Task: estimate the DFT (PBEsol) result for Al$_6$RuFeLa$_2$ (P4/mmm) (1 + 1 superlattice).
Answer: B$_0$ 95 GPa